Calculated properties

crystal  symmetry  system  method  remark  result
Cs$_{2}$I  P4$_{2}$/mnm, no. 136  (100) slab, sites: 1  RPA, on RPBE's structures  relaxed again to a volume 13% larger than its try's  E$_{ads}$(H) from the RPA -0.18 eV
dicobalt phosphide (Co$_{2}$P)  Fm$\bar{3}$m, no. 225  (111) slab, sites: 1  RPA, on RPBE's structures  -  E$_{ads}$(H) from the RPA 0.24 eV; ΔE$_{ads}$ of OH at the RPA level 0.21 eV; E$_{ads}$(H) − E$_{ads}$(OH) (RPA) 0.04 eV
BaPd$_{2}$Zn$_{2}$  I4/mmm, no. 139  (112) slab, sites: 1  RPA, on RPBE's structures  -  E$_{ads}$(H) from the RPA -0.36 eV
MgMnAl$_{2}$  P4/nmm, no. 129  (001) slab, sites: 1  RPA, on RPBE's structures  -  E$_{ads}$(H) from the RPA -0.04 eV; E$_{ads}$(N) from the RPA -1.92 eV; ΔΔE_ads(H − N) at the RPA level 1.87 eV
MnP-type platinum monogermanide  Pnma, no. 62  (011) slab, sites: 1  RPA, on RPBE's structures  -  E$_{ads}$(H) from the RPA -0.22 eV; ΔE$_{ads}$ of CO at the RPA level -0.35 eV; E$_{ads}$(H) − E$_{ads}$(CO) (RPA) 0.13 eV
L12 PdCu3  Pm-3m  (111) surface, sites: 1  RPA, on RPBE's structures  -  E$_{ads}$(H) from the RPA -0.29 eV
antiperovskite Ni$_{3}$InC  -  (100) slab, sites: 1  RPA, on RPBE's structures  -  E$_{ads}$(H) from the RPA -0.30 eV
CrB-type nickel monoboride  -  (111) slab, sites: 1  RPA, on RPBE's structures  -  E$_{ads}$(H) from the RPA -0.28 eV; ΔE$_{ads}$ of CO at the RPA level -0.72 eV; E$_{ads}$(H) − E$_{ads}$(CO) (RPA) 0.44 eV
Nd$_{2}$IrAg  P2$_{1}$/m, no. 11  (001) slab, sites: 1  RPA, on RPBE's structures  -  E$_{ads}$(H) from the RPA -0.30 eV
Hf$_{2}$TaC$_{3}$  P$\bar{3}$m1, no. 164  (11$\bar{2}$2) slab, sites: 1  RPA, on RPBE's structures  -  E$_{ads}$(H) from the RPA -1.07 eV
Mn$_{3}$Pt$_{4}$Ga  I4/mmm, no. 139  (001) slab, sites: 1  RPA, on RPBE's structures  -  E$_{ads}$(H) from the RPA -0.45 eV
Li$_{4}$MgPd$_{4}$Ga  Cmmm, no. 65  (010) slab, sites: 2  RPA, on RPBE's structures  -  E$_{ads}$(H) from the RPA -0.35 eV; ΔE$_{ads}$ of CO at the RPA level -0.17 eV; E$_{ads}$(H) − E$_{ads}$(CO) (RPA) -0.18 eV
ScGaO$_{3}$  C2/m, no. 12  (100) slab, sites: 1  the study of adsorption in the RPA (on RPBE's orbitals and r2SCAN's structures)  -  E$_{ads}$(H) from the RPA 2.42 eV
B1 hafnium carbide  -  (100) slab, sites: 1  RPA, on RPBE's structures  -  E$_{ads}$(H) from the RPA -0.44 eV
Mg$_{2}$PtAu  P4/mmm, no. 123  (100) slab, sites: 2  RPA, on RPBE's structures  -  E$_{ads}$(H) from the RPA -0.42 eV; ΔE$_{ads}$ of CO at the RPA level -0.74 eV; E$_{ads}$(H) − E$_{ads}$(CO) (RPA) 0.32 eV
PtAu$_{2}$  P$\bar{3}$m1, no. 164  (0001) slab, sites: 1  RPA, on RPBE's structures  -  E$_{ads}$(H) from the RPA 0.16 eV; ΔE$_{ads}$ of OOH at the RPA level 4.51 eV; E$_{ads}$(H) − E$_{ads}$(OOH) (RPA) -4.35 eV
Cu5Au4Si  Cmmm  (010) surface, sites: 1  RPA, on RPBE's structures  -  E$_{ads}$(H) from the RPA 0.05 eV; E$_{ads}$(O) from the RPA 2.30 eV; ΔΔE_ads(H − O) at the RPA level -2.25 eV
ordered PtGe$_{0.5}$Si$_{0.5}$  Pmn2$_{1}$, no. 31  (101) slab, sites: 2  RPA, on RPBE's structures  -  E$_{ads}$(H) from the RPA -0.68 eV; ΔE$_{ads}$ of CO at the RPA level -0.21 eV; E$_{ads}$(H) − E$_{ads}$(CO) (RPA) -0.48 eV
Ni$_{2}$GaSi$_{3}$  R$\bar{3}$m, no. 166  (0001) slab, sites: 1  RPA, on RPBE's structures  -  E$_{ads}$(H) from the RPA -0.06 eV; ΔE$_{ads}$ of CO at the RPA level -0.03 eV; E$_{ads}$(H) − E$_{ads}$(CO) (RPA) -0.03 eV
Pt$_{2}$AlSi  Pmn2$_{1}$, no. 31  (101) slab, sites: 2  RPA, on RPBE's structures  -  E$_{ads}$(H) from the RPA -0.63 eV; ΔE$_{ads}$ of CO at the RPA level -0.46 eV; E$_{ads}$(H) − E$_{ads}$(CO) (RPA) -0.17 eV
ZrSiAs  P4/nmm, no. 129  (001) slab, sites: 1  RPA, on RPBE's structures  -  E$_{ads}$(H) from the RPA -0.29 eV; ΔE$_{ads}$ of OH at the RPA level 0.14 eV; E$_{ads}$(H) − E$_{ads}$(OH) (RPA) -0.44 eV
La$_{2}$IrAg  P2$_{1}$/m, no. 11  (001) slab, sites: 1  RPA, on RPBE's structures  -  E$_{ads}$(H) from the RPA -0.45 eV
Ir$_{2}$TaGa  P4/mmm, no. 123  (111) slab, sites: 1  RPA, on RPBE's structures  -  E$_{ads}$(H) from the RPA -0.48 eV
NiPd$_{3}$Sb$_{4}$  P2/m, no. 10  (110) slab, sites: 2  RPA, on RPBE's structures  -  E$_{ads}$(H) from the RPA 0.02 eV; ΔE$_{ads}$ of CO at the RPA level -0.79 eV; E$_{ads}$(H) − E$_{ads}$(CO) (RPA) 0.81 eV